Computed values

HgO in P3221, +0.75% biaxial strain in the (10-10) plane; DSH; computed smallest direct gap 3.445 eV
HgAgSI in Pmma, #51, (001) biaxial strain, ε = +1.6%; r2SCAN; mean electron mass 0.26 m_e